Simulation summary

## low-density a-InGaZnO4 model with ρ = 4.75 g·cm⁻³, Ga atom (bonded to 4 O; 3.48 Å from the defect) at an O vacancy (charge +2; the missing O was bonded to 2 In and 1 Ga; nearest metals Ga at 1.7 Å, In at 2.5 Å, In at 2.7 Å, Zn at 3.1 Å and In at 3.4 Å)
r2SCAN meta-GGA results
remark: not checked against measurements; a learned potential made the glass; without the cell's charged background, about 0.2 eV higher per unit of positive charge; with the core hole its sign may differ
Ga 1s XPS binding energy shift (initial-state approximation) referenced to the mean of all Ga sites in the defect-free film: -0.10 eV
defect-induced initial-state shift in the Ga 1s binding energy of the same atom: 0.12 eV